Computed values

r²SCAN gives F at the (10-13)[1-210] symmetric tilt grain boundary in hcp Ru (substituting for Ru, 1.5 solute atoms per nm²) a nearest-neighbor F-Ru distance (shortest) of 2.07 Å, a Q_Bader of solute F of -0.70 e and a GB expansion along the plane normal, referenced to the clean GB of -0.02 Å.